DFT results

crystal & symmetry & case & functional & remark & result \\
\hline
amorphous InGaZnO$_4$ surface with an OH density of 6.9 nm⁻² & - & reaction OH* + aniline → NHPh* + H2O, 1.16 nm² supercell & rev-vdW-DF2//r2SCAN+rVV10 & not checked against measurements; one patch of a glass that a learned potential made; the slab has a lower form & energy of the adsorbed products relative to the separated reactants -0.55 eV \\
amorphous SiO$_2$ surface with an OH density of 4.1 nm⁻² & - & tricarbonyl(cycloheptatriene)molybdenum adsorbed on a full inhibitor layer of acetic acid (bound by AcOH + OH* → C2H3O2* + H2O; 3.4 per nm²), less one molecule per cell,, 1.45 nm² supercell & optB88-vdW//r2SCAN+rVV10 & not checked against measurements; one patch of a glass that a learned potential made; the slab has a lower form & molecular adsorption energy (negative if bound) -1.00 eV \\
Si$_2$N$_2$O (amorphous, surface groups per nm²: 1.7 NH$_2$, 3.4 OH, 3.4 NH) & - & etch step (*NH)2(*O)SiF + HF(g) + H2O(g) → (*NH)(*O)SiF2 + *NH2 + H2O(g) (HF breaking the Si-N back bond, with H2O as the proton's relay), at the Si initially coordinated to one F (1.59 Å), one O (1.64 Å) and two N (1.69, 1.71 Å), cleavage of its 1.71 Å bond, 1.18 nm² surface cell & r2SCAN+rVV10 & one patch of a glass that a learned potential made; one site of one small amorphous model; the surface is metastable, as it has a lower form & slab HOMO energy vs. vacuum before the reaction step -5.53 eV; vacuum-referenced lowest unoccupied eigenvalue of the slab prior to the step -1.09 eV; change in outward dipole moment per cell from the initial surface to the transition state -0.10 e Å; Hirshfeld atomic charge q(N) of the reacting atom at the TS -0.28 e \\
diamond cubic Si & Fd-3m & C on Si's site next to N on Si's site, charge -1, C3v symmetry & HSE06 at r2SCAN's lattice & - & mean C–Si distance over 3 neighbors of the defect C atom in a 64-site cell with one k-point 1.871 Å; mean N–Si distance over 3 neighbors of the defect N atom in a 64-site cell with one k-point 1.836 Å \\
wurtzite AlN co-doped with Ca (16.7% of cation sites) and Ti (16.7% of cation sites) & - & (0001) film, ε$_{xx}$ = ε$_{yy}$ = +1%, single SQS cell (Al$_{32}$Ca$_8$Ti$_8$N$_{48}$), single ferroelectric domain & r2SCAN+rVV10 & not checked against measurements & e$_{33}$ 1.70 C/m2; e$_{31}$ -0.51 C/m2; e$_{15}$ -0.23 C/m2; effective e$_{31}$ of a clamped film -1.35 C/m2 \\
gaseous disilazane & - & - & r2SCAN-D4//ωB97X-D3(BJ) & - & AIE 9.01 eV \\
Y2CoGa8 & P4/mmm & r2SCAN structure & DFT (PBEsol) & - & ρ₀λ product along a (constant mean free path approximation) 11.2 ×10⁻¹⁶ Ω m²; (ρ₀λ)_c, constant mean free path 31.2 ×10⁻¹⁶ Ω m²; constant-mean-free-path ρλ (harmonic mean over the three principal axes) 14.3 ×10⁻¹⁶ Ω m² \\
H–Ge(100)(2×1) with one Ge–H bond per dimer atom & - & band of the Ge-H stretch of GeH bonded to three Ge (one mode per cell) at the reacting site after the step Ge-H* + HfCl4 → Ge-HfCl3* + HCl, cell area 1.3 nm² & DFT (PBEsol) & not checked against measurements; the product may have lower forms; rough, from few k-points & sum of the two in-plane components of the infrared intensity per cell 23 km/mol \\
electron-induced breakup of a free C$_3$H$_6$ molecule into structurally rearranged CH$_3$CHCH⁺, a neutral hydrogen atom and 2 outgoing electrons & - & parent molecule: propene & B2GP-PLYP-D3(BJ)//ωB97X-D3(BJ) & this method's mean absolute error is over its lab check's limit & 0 K thermochemical threshold energy 11.96 eV \\
the reaction RuCp2* → Ru(cyclo[CCHCHCHCH])(Cp)* + H* on Ru(0001) precovered with 10.1 H per nm² & - & 1.59 nm² cell & rev-vdW-DF2 & the search may have missed a lower arrangement of the layer & length of the breaking C-H bond in the transition state 1.52 Å; abs(ν$_{imag}$) at the TS, rigid slab 794 cm^-1; net adsorbate charge at the transition state from Bader analysis -0.08 e; zero-point energy correction to the forward activation energy -0.17 eV \\
one H2O molecule on free-standing monolayer h-BN with a triangular nine-atom hole (six B and three N) whose 9 rim atoms each carry one H & - & at the transition state for passing through & r2SCAN+rVV10 & the top lies outside the opening, and another way may avoid it & harmonic wavenumber ν̃ of the highest-frequency guest mode (rigid membrane) 3896 cm^-1; wavenumber of the guest's 2nd highest vibration in the harmonic approximation (sheet immobilised) 3791 cm^-1; 3rd highest guest harmonic frequency in the rigid-membrane approximation 1625 cm^-1; adsorbate harmonic frequency with the sheet frozen (4th highest mode) 222 cm^-1; adsorbate harmonic frequency with the sheet frozen (5th highest mode) 178 cm^-1; adsorbate harmonic frequency with the sheet frozen (6th highest mode) 106 cm^-1 \\
amorphous ternary oxide containing indium and zinc in a mole ratio of 1 to 3 & - & 12 O atoms (those within 4 Å of the defect) at an O vacancy (charge 0; the missing O was bonded to 1 In and 3 Zn; nearest metals Zn at 1.7 Å, Zn at 1.8 Å, In at 2.0 Å, Zn at 2.4 Å and In at 3.3 Å) & r2SCAN meta-GGA & not checked against measurements; a learned potential made the glass & mean initial-state O 1s core-level shift (CLS) in binding energy vs. the same atoms without the defect 0.05 eV \\
MoOCl2 adsorbed on Mo(110) & - & - & detailed balance with unit sticking on optB88-vdW//rev-vdW-DF2 & the same calculation in rev-vdW-DF2 missed its lab check on binding energies; some starts fell apart, so it may be short-lived & log10 of the thermal desorption rate constant k$_{des}$ in s⁻¹ at 200 °C -34.2; log10 of the thermal desorption rate constant k$_{des}$ in s⁻¹ at 300 °C -25.0; log10 of the thermal desorption rate constant k$_{des}$ in s⁻¹ at 400 °C -18.6 \\
Si-doped t-Hf$_{0.5}$Zr$_{0.5}$O$_2$ (P42/nmc, 6.25% Si on cation sites) & - & polar-phase (111) in-plane lattice, ε$_∥$ = -2%, this phase in its lowest-energy epitaxial orientation, single quasirandom Hf$_{15}$Zr$_{15}$Si$_2$O$_{64}$ supercell & r2SCAN+rVV10 & the tetragonal cell is distorted, and is tetragonal only on average & ECN(Si) 4.0; average bond distance of Si to its bonded neighbors 1.668 Å; ECN(Hf) 6.3; average bond distance of Hf to its bonded neighbors 2.114 Å; ECN(Zr) 6.7; average bond distance of Zr to its bonded neighbors 2.145 Å \\
In1 N1 & P6$_3$mc & 90° 1/3⟨1-100⟩ partial dislocation on the basal plane, Burgers vector 1/3⟨1-100⟩, line along ⟨11-20⟩, glide plane (0001), core structure: glide set, with the double-period reconstruction, dipole array with cores 17 Å apart & HSE06 on r2SCAN geometries & the same calculation in r2SCAN missed its lab check; the cell has little or no gap, so it may not be converged; depends a little on where the elastic correction puts the line; the structures' cores lie at unlike spacings & core energy relative to the lowest-energy core structure in r2SCAN, average of the In and N cores 0.082 eV/Å \\
antipolar orthorhombic (Pbca) Hf$_{0.5}$Zr$_{0.5}$O$_2$ doped with 6.25 cat.% La, charge-compensated by oxygen vacancies on 1.56% of the O sites & - & polar-phase (001) in-plane lattice, ε$_∥$ = -2%, this phase in its lowest-energy epitaxial orientation, single quasirandom Hf$_{15}$Zr$_{15}$La$_2$O$_{63}$ supercell & r2SCAN+rVV10 & - & ECN(O) 3.3; average bond distance of O to its bonded neighbors 2.143 Å \\